Compound & Symmetry & Functional & ħω_p [eV] & r.m.s. Fermi speed [×10⁵ m/s] & Interconnect figure of merit ρλ [×10⁻¹⁶ Ω m²] & ω_p,min [eV] & Plasma frequency along the direction where it is highest [eV] & Product of bulk resistivity and mean free path (ρ_0λ) along the optimal axis [×10⁻¹⁶ Ω m²] \\
\hline
Au4GaSnSb2 & #139 & DFT-r2SCAN & 8.16 & 11.8 & 9.57 & 7.74 & 8.36 & 9.10 \\